Relaxed structures from a DFT study of a Si dangling bond (backed by three Si) near the interface of HfSiO4 on Si(001)

They can include metastable forms and reference structures, such as a clean host or a free molecule. Learned potentials proposed many of the starting structures, and made any amorphous part.

A reaction's end (FH4Hf19O88Si123, net moment 1 μB), relaxed in r2SCAN:
235
Lattice="10.8885 0 0 0 10.8885 0 -1.2979 0.0441 32.6726" pbc="T T T"
O 9.264 1.443 0.148
O 1.234 3.946 0.07
O 3.652 6.855 0.115
H 7.75 5.927 0.23
Si 4.84 5.751 0.403
Si 5.617 10.286 0.447
Si 0.267 5.225 0.456
Si 8.125 2.521 0.634
Si 7.473 8.755 0.602
Si 10.37 0.366 0.703
Si 2.566 7.937 0.72
Si 2.313 2.899 0.751
Si 6.871 6.591 1.277
Si 6.491 1.27 1.767
Si 9.372 4.171 1.763
Si 3.85 9.552 1.847
Si 3.861 4.173 1.915
Si 9.219 9.605 1.921
Si 1.076 1.423 2.045
Si 1.118 6.74 2.054
Si 7.94 5.495 3.11
Si 2.489 0.014 3.245
Si 5.21 2.713 3.158
Si 10.586 8.189 3.233
Si 7.868 0.062 3.29
Si 10.622 2.843 3.303
Si 5.117 8.236 3.321
Si 2.518 5.448 3.387
Si 6.58 4.115 4.503
Si 3.831 1.407 4.584
Si 9.249 1.444 4.615
Si 9.217 6.841 4.579
Si 1.104 9.54 4.58
Si 6.531 9.562 4.636
Si 1.105 4.118 4.697
Si 3.85 6.843 4.691
Si 10.63 0.045 5.928
Si 5.164 0.05 5.975
Si 2.467 2.728 5.994
Si 7.899 2.796 5.959
Si 5.237 5.449 5.951
Si 10.596 5.505 5.971
Si 2.447 8.213 5.993
Si 7.885 8.187 5.977
Si 1.093 1.372 7.343
Si 6.54 1.418 7.31
Si 3.841 4.114 7.309
Si 9.258 4.134 7.345
Si 1.074 6.852 7.329
Si 3.81 9.576 7.35
Si 9.27 9.569 7.294
Si 6.548 6.818 7.355
Si 7.899 0.034 8.648
Si 2.459 5.481 8.648
Si 2.447 0.03 8.724
Si -0.269 2.753 8.692
Si 5.189 2.767 8.678
Si 7.907 5.474 8.729
Si -0.276 8.217 8.676
Si 5.17 8.193 8.699
Si 3.841 1.414 10.037
Si 9.23 1.385 10.034
Si 1.12 4.126 10.027
Si 3.786 6.83 10.05
Si 6.557 9.564 10.039
Si 6.525 4.108 10.076
Si 9.269 6.865 10.055
Si 1.078 9.54 10.066
Si -0.306 0.017 11.383
Si 5.197 0.048 11.389
Si 7.862 2.712 11.426
Si 2.506 2.792 11.389
Si -0.24 5.499 11.377
Si 5.152 5.484 11.415
Si 2.433 8.177 11.438
Si 7.899 8.203 11.428
Si 1.115 1.39 12.634
Si 9.258 4.127 12.668
Si 3.842 9.569 12.724
Si 3.84 4.132 12.833
Si 1.079 6.815 12.831
Si 6.505 6.844 12.771
Si 9.242 9.569 12.808
Si 6.498 1.366 12.852
Si -0.22 2.765 13.932
Si 2.449 0.051 14.008
Si 7.861 5.41 14.046
Si 5.176 8.256 14.147
Si 5.16 2.754 14.246
Si 2.476 5.483 14.21
Si -0.313 8.183 14.172
Si 7.857 10.874 14.217
Si 9.327 1.459 15.297
Si 1.061 4.044 15.424
Si 9.093 6.831 15.438
Si 1.158 9.575 15.407
Si 3.672 1.388 15.512
Si 6.61 4.083 15.579
Si 3.862 6.88 15.554
Si 6.528 9.505 15.691
Si -0.124 0.203 16.612
Si -0.495 5.308 16.588
Si 5.628 5.883 16.718
Si 8.363 2.974 16.797
Si 2.738 8.532 16.828
Si 4.899 10.794 16.829
Si 2.017 2.453 16.895
Si 7.324 7.552 16.89
O 9.366 4.208 17.255
O 0.902 1.282 17.385
O 3.852 9.642 17.527
H 9.982 10.34 17.623
O 0.325 6.189 17.674
O 5.352 0.823 18.115
O 8.2 2.043 18.097
H 5.256 5.529 18.109
O 2.067 8.216 18.287
O 2.376 2.993 18.377
O 7.622 7.544 18.503
Hf 0.568 7.175 19.316
O 3.134 0.643 19.615
Si 4.767 1.001 19.608
O -0.333 0.454 19.836
O 9.894 8.567 19.772
Hf 3.18 9.417 19.897
Hf 8.819 1.723 19.958
Hf 1.498 2.097 19.976
O 9.797 5.889 20.004
O -0.133 3.262 20.142
O 4.14 7.733 20.091
O 5.072 2.449 20.228
O 4.312 5.046 20.244
O 7.489 0.388 20.3
O 1.927 6.256 20.327
O 1.251 9.219 20.341
O 8.304 3.641 20.442
Hf 8.226 7.291 20.369
Si -0.249 9.846 20.509
O 5.181 10.537 20.473
Si 9.696 4.39 20.715
Si 3.499 6.37 20.735
Si 4.22 3.62 21.002
O 2.68 3.169 21.092
O 7.579 8.989 21.274
Si 6.602 10.362 21.442
O 7.024 6.224 21.653
O 1.367 0.946 21.883
O 9.315 1.662 22.105
O 3.148 9.756 22.052
O -0.648 9.906 22.07
O 9.936 4.73 22.292
O 3.605 6.566 22.316
O 9.274 7.359 22.348
O 4.883 3.88 22.492
O 5.716 9.243 22.607
Si 2.645 0.292 22.712
O 6.895 0.569 22.653
O 3.82 1.346 22.904
Si 8.002 1.668 23.122
Si 9.639 6.031 23.221
Hf 7.324 8.002 23.197
Hf -0.202 0.395 23.316
Hf 6.53 5.038 23.322
Hf 4.111 8.189 23.325
O 7.318 3.11 23.366
O 5.716 6.963 23.901
O 2.059 7.99 24.015
O 8.227 5.897 24.053
O 1.833 10.902 24.102
Hf 4.553 2.674 24.185
O 0.022 6.179 24.181
O 8.887 0.993 24.35
O 7.818 9.138 24.662
Si 1.325 6.812 24.875
O -0.254 10.015 24.95
O 5.654 1.299 25.007
O 5.597 4.377 25.155
O 2.423 5.654 25.196
O 3.951 9.211 25.158
O 2.981 3.098 25.302
Hf 1.724 9.425 25.725
Hf 8.844 10.314 25.798
Si 2.499 4.372 26.183
O 0.95 7.668 26.199
Si 5.888 1.092 26.57
Si 4.508 9.266 26.684
O 7.424 0.674 26.906
O 9.807 1.167 26.946
O 1.039 4.26 26.906
O 5.631 8.16 27.05
O 5.038 10.728 27.078
Hf 5.693 4.417 27.195
O 1.162 10.599 27.228
O 5.607 2.488 27.297
O 3.56 4.586 27.422
O 8.967 9.165 27.404
O 3.136 9.103 27.513
O 7.608 4.71 27.711
Si 0.176 0.76 27.82
O 1.106 2.001 28.378
O 5.17 6.125 28.609
Si 5.778 7.635 28.605
Hf 8.376 1.095 28.671
Hf 0.571 4.087 28.754
O 9.544 3.207 28.871
Si 8.443 8.885 28.901
O 3.515 0.835 29.05
Si 8.622 4.601 28.968
O -0.949 5.613 29.038
O 7.362 7.666 28.972
O -0.622 0.305 29.192
O 7.807 10.266 29.445
O 5.231 3.799 29.543
Si 2.284 1.685 29.56
O 1.586 5.714 29.601
O 4.862 8.536 29.565
Hf 3.645 5.024 29.651
Hf 3.33 9.769 29.66
O 7.156 2.074 29.79
O -1.115 8.508 29.823
O 2.375 3.299 29.865
O 1.594 8.771 29.91
O 7.702 4.558 30.311
Si 6.532 3.404 30.427
Hf 0.151 7.009 30.372
O 1.556 0.662 30.601
Hf 0.175 10.091 30.734
O 3.871 5.33 31.541
O 3.852 10.263 31.564
O -0.947 6.086 31.716
F 6.739 8.621 31.773
O 6.122 3.201 31.971
O 0.418 8.409 32.049
O -1.032 10.779 32.069
H 1.728 2.239 32.336

A reaction's end (FH4Hf19O88Si123, net moment 1 μB), relaxed in HSE06:
235
Lattice="10.8885 0 0 0 10.8885 0 -1.2979 0.0441 32.6726" pbc="T T T"
O 1.169 3.933 0.116
O 3.583 6.823 0.103
O 9.321 1.518 0.219
Si 0.232 5.233 0.482
Si 4.805 5.77 0.464
Si 5.568 10.224 0.482
Si 8.101 2.512 0.646
Si 10.347 0.352 0.711
Si 2.539 7.931 0.749
Si 7.357 8.66 0.727
Si 2.255 2.888 0.783
Si 6.463 1.233 1.753
Si 9.3 4.2 1.756
Si 6.425 6.849 1.837
Si 3.823 4.153 1.928
Si 3.811 9.523 1.905
Si 9.168 9.573 1.889
Si 1.036 1.399 2.076
Si 1.086 6.734 2.078
Si 7.872 5.489 3.125
Si 5.184 2.682 3.154
Si 10.536 8.18 3.234
Si 7.829 0.029 3.28
Si 10.558 2.846 3.296
Si 5.1 8.141 3.309
Si 2.451 10.883 3.272
Si 2.486 5.434 3.403
Si 6.543 4.081 4.515
Si 3.801 1.39 4.592
Si 9.201 1.429 4.608
Si 9.175 6.826 4.584
Si 1.055 9.525 4.592
Si 6.485 9.531 4.626
Si 1.06 4.1 4.692
Si 3.796 6.825 4.726
Si 10.589 0.038 5.926
Si 5.136 0.023 5.968
Si 2.43 2.713 5.988
Si 7.861 2.77 5.967
Si 5.199 5.425 5.955
Si 10.56 5.491 5.968
Si 2.399 8.198 6.005
Si 7.847 8.175 5.977
Si 1.058 1.358 7.338
Si 6.504 1.392 7.31
Si 3.805 4.094 7.308
Si 9.223 4.118 7.34
Si 1.033 6.835 7.333
Si 3.773 9.563 7.348
Si 9.233 9.557 7.29
Si 6.514 6.8 7.352
Si 7.868 0.018 8.646
Si 2.428 5.467 8.643
Si 2.416 0.02 8.718
Si -0.299 2.742 8.684
Si 5.157 2.748 8.671
Si 7.877 5.461 8.723
Si -0.31 8.207 8.672
Si 5.137 8.18 8.691
Si 3.809 1.401 10.032
Si 9.203 1.373 10.024
Si 1.092 4.112 10.019
Si 3.757 6.818 10.04
Si 9.238 6.854 10.047
Si 6.528 9.548 10.031
Si 6.496 4.093 10.065
Si 1.049 9.528 10.058
Si 5.172 0.038 11.375
Si 7.837 2.702 11.413
Si 2.481 2.784 11.38
Si -0.264 5.489 11.362
Si 5.128 5.473 11.4
Si 2.408 8.168 11.425
Si 7.873 8.192 11.417
Si -0.331 10.897 11.372
Si 1.092 1.381 12.622
Si 9.236 4.118 12.65
Si 3.821 9.559 12.708
Si 6.475 1.355 12.836
Si 3.82 4.124 12.819
Si 1.058 6.804 12.813
Si 6.483 6.832 12.756
Si 9.218 9.561 12.792
Si -0.242 2.761 13.914
Si 2.435 0.045 13.989
Si 7.844 5.404 14.029
Si -0.331 8.175 14.147
Si 5.161 8.249 14.127
Si 5.145 2.75 14.227
Si 2.46 5.479 14.191
Si 7.833 10.864 14.199
Si 9.302 1.452 15.274
Si 1.046 4.041 15.401
Si 9.078 6.826 15.415
Si 1.145 9.563 15.377
Si 3.662 1.385 15.49
Si 3.852 6.878 15.531
Si 6.598 4.078 15.56
Si 6.51 9.493 15.674
Si -0.138 0.195 16.57
Si -0.506 5.307 16.563
Si 5.621 5.882 16.692
Si 8.352 2.971 16.779
Si 2.732 8.534 16.803
Si 4.888 10.795 16.813
Si 2 2.442 16.862
Si 7.319 7.546 16.875
O 9.354 4.207 17.219
O 0.894 1.268 17.323
O 3.835 9.651 17.512
H 9.982 10.342 17.598
O 0.304 6.182 17.661
O 5.348 0.817 18.102
O 8.206 2.061 18.094
H 5.238 5.522 18.078
O 2.353 2.971 18.349
O 2.071 8.211 18.264
O 7.636 7.538 18.486
Hf 0.588 7.167 19.292
O 3.156 0.653 19.621
Si 4.787 1.007 19.601
O -0.318 0.455 19.825
O 9.921 8.564 19.763
Hf 8.837 1.733 19.945
Hf 3.197 9.424 19.872
Hf 1.526 2.113 19.979
O 9.815 5.891 20.007
O -0.115 3.265 20.149
O 4.153 7.742 20.062
O 5.091 2.456 20.22
O 7.508 0.401 20.301
O 4.345 5.059 20.252
O 1.955 6.26 20.304
O 1.275 9.226 20.32
O 8.331 3.646 20.448
Hf 8.246 7.298 20.35
Si -0.224 9.849 20.492
O 5.205 10.548 20.468
Si 9.719 4.396 20.72
Si 3.521 6.385 20.719
Si 4.251 3.63 21.003
O 2.712 3.185 21.082
O 7.597 8.993 21.261
Si 6.626 10.371 21.434
O 7.059 6.239 21.66
O 1.391 0.959 21.88
O 3.175 9.771 22.045
O 9.335 1.663 22.1
O -0.613 9.911 22.052
O 9.964 4.741 22.292
O 3.626 6.607 22.295
O 9.296 7.368 22.341
O 4.91 3.885 22.496
O 5.745 9.253 22.604
Si 2.668 0.302 22.705
O 6.923 0.571 22.652
O 3.824 1.365 22.927
Si 8.025 1.674 23.114
Si 9.664 6.045 23.213
Hf 7.351 8.008 23.183
Hf -0.178 0.4 23.299
Hf 6.563 5.045 23.324
Hf 4.14 8.207 23.327
O 7.343 3.112 23.366
O 5.743 6.971 23.888
O 8.257 5.906 24.049
O 2.098 7.994 24.032
O 1.848 10.899 24.085
Hf 4.567 2.693 24.2
O 0.05 6.197 24.169
O 8.912 1 24.341
O 7.862 9.128 24.663
Si 1.342 6.826 24.882
O -0.233 10.035 24.944
O 5.66 1.314 25.024
O 5.628 4.388 25.164
O 2.433 5.672 25.223
O 3.977 9.226 25.178
O 3.011 3.132 25.334
Hf 1.752 9.439 25.715
Hf 8.866 10.328 25.778
Si 2.531 4.4 26.216
O 0.954 7.693 26.19
Si 5.914 1.109 26.581
Si 4.522 9.284 26.708
O 7.462 0.71 26.901
O -1.027 1.206 26.937
O 1.08 4.281 26.949
O 5.634 8.168 27.081
O 5.084 10.736 27.098
Hf 5.709 4.433 27.213
O 1.225 10.664 27.183
O 5.632 2.506 27.302
O 3.596 4.623 27.449
O 8.979 9.216 27.419
O 3.154 9.119 27.531
O 7.629 4.73 27.736
Si 0.231 0.787 27.809
O 1.139 2.023 28.411
Hf 8.457 1.166 28.625
Si 5.785 7.659 28.635
O 5.189 6.149 28.662
Hf 0.607 4.105 28.79
O 9.564 3.209 28.864
Si 8.477 8.906 28.906
Si 8.646 4.605 28.983
O 7.37 7.719 29.006
O 3.521 0.828 29.125
O -0.919 5.602 29.071
O -0.585 0.297 29.157
O 7.85 10.304 29.459
Si 2.297 1.698 29.61
O 5.261 3.816 29.555
O 4.898 8.569 29.608
O 7.2 2.094 29.742
Hf 3.685 5.042 29.729
O 1.617 5.719 29.656
Hf 3.33 9.762 29.714
O -1.108 8.515 29.841
O 2.408 3.313 29.902
O 1.574 8.785 29.914
O 7.733 4.55 30.327
Si 6.563 3.394 30.427
Hf 0.175 7.026 30.42
O 1.527 0.705 30.636
H 6.977 10.498 30.645
Hf 0.176 10.116 30.76
F 6.438 10.672 31.427
O 3.954 5.383 31.616
O 3.693 10.179 31.637
O -0.933 6.1 31.745
O 6.137 3.174 31.955
O -1.085 10.788 32.048
O 0.413 8.439 32.07
H 1.657 2.245 32.352

A reaction's end (FH4Hf19O88Si123, net moment 1 μB), relaxed in HSE06:
235
Lattice="10.8885 0 0 0 10.8885 0 -1.2979 0.0441 32.6726" pbc="T T T"
O 1.179 3.928 0.124
O 3.58 6.822 0.112
O 9.236 1.423 0.193
Si 0.254 5.238 0.484
Si 4.802 5.767 0.454
H 10.059 8.382 0.485
Si 5.573 10.271 0.468
Si 8.104 2.51 0.644
Si 10.382 0.371 0.691
Si 2.532 7.933 0.741
Si 7.327 8.641 0.675
Si 2.261 2.872 0.774
Si 9.418 9.281 1.541
Si 9.322 4.193 1.748
Si 6.469 1.244 1.759
Si 6.412 6.844 1.847
Si 3.839 4.135 1.913
Si 3.816 9.533 1.882
Si 1.034 1.418 2.091
Si 1.108 6.725 2.1
Si 7.882 5.481 3.115
Si 5.189 2.68 3.168
Si 7.819 0.031 3.273
Si 10.568 2.858 3.308
Si 5.098 8.15 3.303
Si 10.567 8.155 3.283
Si 2.452 10.882 3.263
Si 2.514 5.414 3.397
Si 6.561 4.075 4.515
Si 3.806 1.379 4.591
Si 9.222 1.403 4.591
Si 9.181 6.805 4.595
Si 1.076 9.522 4.606
Si 6.503 9.516 4.62
Si 1.079 4.1 4.7
Si 3.812 6.816 4.719
Si 10.605 0.03 5.932
Si 5.15 0.017 5.963
Si 2.441 2.704 5.993
Si 7.874 2.748 5.957
Si 5.217 5.422 5.955
Si 10.574 5.481 5.978
Si 2.418 8.186 6.008
Si 7.858 8.162 5.981
Si 1.069 1.353 7.345
Si 6.516 1.382 7.308
Si 3.819 4.089 7.306
Si 9.237 4.099 7.338
Si 1.046 6.83 7.337
Si 9.245 9.548 7.29
Si 3.791 9.552 7.349
Si 6.525 6.793 7.358
Si 2.44 5.459 8.645
Si 7.879 10.898 8.646
Si -0.288 2.733 8.691
Si 5.169 2.742 8.669
Si 7.89 5.448 8.72
Si -0.299 8.2 8.674
Si 5.149 8.171 8.697
Si 2.429 10.899 8.717
Si 3.82 1.394 10.03
Si 9.212 1.364 10.027
Si 1.103 4.106 10.021
Si 3.767 6.81 10.043
Si 9.249 6.844 10.046
Si 6.539 9.541 10.034
Si 6.507 4.085 10.065
Si 1.06 9.522 10.059
Si 5.181 0.031 11.375
Si 7.846 2.694 11.414
Si 2.492 2.776 11.381
Si -0.254 5.482 11.363
Si 5.138 5.466 11.401
Si 2.417 8.161 11.427
Si 7.884 8.183 11.417
Si -0.321 10.89 11.374
Si 1.101 1.376 12.623
Si 9.244 4.112 12.651
Si 3.83 9.553 12.708
Si 6.482 1.349 12.837
Si 3.829 4.118 12.819
Si 1.066 6.797 12.815
Si 6.491 6.827 12.757
Si 9.227 9.552 12.793
Si -0.234 2.755 13.915
Si 2.443 0.04 13.99
Si 7.852 5.398 14.029
Si -0.324 8.167 14.148
Si 5.168 8.244 14.128
Si 5.153 2.744 14.228
Si 2.469 5.473 14.193
Si 7.84 10.857 14.197
Si 9.307 1.446 15.272
Si 1.052 4.037 15.401
Si 9.083 6.821 15.416
Si 1.152 9.557 15.375
Si 3.667 1.381 15.49
Si 3.858 6.874 15.533
Si 6.606 4.073 15.559
Si 6.516 9.49 15.675
Si -0.134 0.187 16.566
Si -0.501 5.304 16.564
Si 5.627 5.877 16.692
Si 8.358 2.965 16.779
Si 2.736 8.532 16.806
Si 4.892 10.792 16.814
Si 2.003 2.438 16.863
Si 7.324 7.543 16.877
O 9.362 4.2 17.216
O 0.898 1.261 17.314
O 3.841 9.647 17.506
H 9.987 10.333 17.594
O 0.307 6.182 17.66
O 5.348 0.817 18.102
O 8.209 2.053 18.09
H 5.244 5.514 18.078
O 2.349 2.969 18.349
O 2.07 8.213 18.263
O 7.636 7.538 18.486
Hf 0.584 7.171 19.293
O 3.153 0.656 19.617
Si 4.783 1.009 19.6
O -0.324 0.457 19.823
O 9.917 8.567 19.762
Hf 8.832 1.732 19.949
Hf 3.194 9.429 19.885
Hf 1.523 2.117 19.987
O 9.813 5.894 20.005
O 4.148 7.745 20.067
O 5.087 2.46 20.216
O -0.115 3.27 20.151
O 4.341 5.063 20.249
O 7.499 0.403 20.3
O 1.951 6.262 20.302
O 1.27 9.228 20.319
O 8.329 3.649 20.438
Hf 8.243 7.301 20.357
Si -0.229 9.851 20.493
O 5.198 10.55 20.468
Si 9.714 4.399 20.718
Si 3.516 6.386 20.721
Si 4.251 3.635 21.001
O 2.711 3.191 21.083
O 7.593 8.998 21.263
Si 6.619 10.374 21.437
O 7.056 6.24 21.657
O 1.385 0.963 21.878
O 3.167 9.778 22.046
O 9.326 1.665 22.098
O -0.618 9.915 22.052
O 9.954 4.744 22.29
O 3.616 6.603 22.297
O 9.292 7.372 22.34
O 4.908 3.889 22.494
O 5.738 9.257 22.601
Si 2.66 0.309 22.709
O 6.915 0.577 22.651
O 3.817 1.371 22.929
Si 8.018 1.678 23.116
Si 9.66 6.049 23.213
Hf 7.348 8.016 23.19
Hf -0.19 0.403 23.304
Hf 6.56 5.049 23.325
Hf 4.132 8.208 23.324
O 7.343 3.12 23.36
O 5.738 6.976 23.884
O 8.253 5.915 24.05
O 2.086 8.002 24.025
O 1.836 10.91 24.087
Hf 4.559 2.703 24.2
O 0.048 6.196 24.166
O 8.906 1.007 24.342
O 7.852 9.142 24.662
Si 1.337 6.833 24.879
O -0.244 10.043 24.946
O 5.664 1.334 25.021
O 5.626 4.395 25.163
O 2.434 5.684 25.222
O 3.963 9.231 25.159
O 3.004 3.141 25.333
Hf 1.735 9.449 25.716
Hf 8.856 10.335 25.795
Si 2.525 4.411 26.215
O 0.945 7.698 26.186
Si 5.906 1.115 26.579
Si 4.511 9.287 26.688
O 7.441 0.696 26.915
O 1.073 4.297 26.943
O -1.067 1.202 26.952
O 5.615 8.163 27.05
O 5.065 10.741 27.072
Hf 5.711 4.439 27.213
O 1.192 10.666 27.191
O 5.63 2.512 27.305
O 3.592 4.628 27.448
O 8.983 9.21 27.418
O 3.132 9.143 27.504
O 7.625 4.734 27.745
Si 0.203 0.801 27.811
O 1.13 2.035 28.39
Si 5.78 7.674 28.613
Hf 8.407 1.116 28.674
O 5.179 6.162 28.657
Hf 0.597 4.113 28.784
O 9.569 3.228 28.885
Si 8.464 8.916 28.911
Si 8.646 4.614 28.991
O 7.364 7.717 28.969
O 3.551 0.87 29.051
O -0.924 5.624 29.072
O -0.587 0.324 29.176
O 4.868 8.604 29.539
O 7.849 10.295 29.477
Si 2.316 1.711 29.557
O 5.257 3.831 29.562
Hf 3.682 5.058 29.714
O 1.616 5.727 29.651
Hf 3.328 9.81 29.67
O 7.181 2.097 29.785
O -1.101 8.522 29.834
O 2.406 3.319 29.886
O 1.601 8.784 29.924
O 7.73 4.566 30.336
Si 6.558 3.416 30.436
Hf 0.174 7.031 30.405
O 1.601 0.656 30.569
Hf 0.186 10.116 30.732
O 3.95 5.387 31.612
O 3.834 10.264 31.583
O -0.907 6.095 31.749
F 6.385 8.182 31.86
O 6.133 3.197 31.971
O -0.971 10.922 32.039
O 0.414 8.45 32.067
H 1.637 2.209 32.338
